Computed values

Crystal, Symmetry, System, Functional, Result
K3ON3, "P4/mbm, No. 127", compare: mixture, DFT-LDA, volume in the local-density approximation 18.30 Å^3/atom; LDA formation energy -0.738 eV/atom
SnThF6, "P3, No. 143", compare: mixture, DFT-LDA, volume in the local-density approximation 15.70 Å^3/atom; LDA formation energy -3.605 eV/atom
Pt8Rh8Sc6Si7, "Fm-3m, No. 225", compare: elements, DFT-LDA, volume in the local-density approximation 14.65 Å^3/atom; LDA formation energy -1.084 eV/atom
Sc4Rh7Ge6, Im-3m, compare: mixture, DFT-LDA, volume in the local-density approximation 15.08 Å^3/atom; LDA formation energy -0.991 eV/atom
tetragonal AuCsBr3 perovskite, -, compare: elements, DFT-LDA, volume in the local-density approximation 30.67 Å^3/atom; LDA formation energy -0.901 eV/atom
Ca2NF, "I4_1/amd, No. 141", compare: mixture, DFT-LDA, volume in the local-density approximation 14.30 Å^3/atom; LDA formation energy -2.344 eV/atom
ThInNa3O5, "Cm, No. 8", compare: mixture, DFT-LDA, volume in the local-density approximation 13.12 Å^3/atom; LDA formation energy -2.419 eV/atom
LaCo3Ni2, P6/mmm, compare: mixture, DFT-LDA, volume in the local-density approximation 13.28 Å^3/atom; LDA formation energy -0.088 eV/atom; largest atomic magnetic moment in the local density approximation 1.32 μB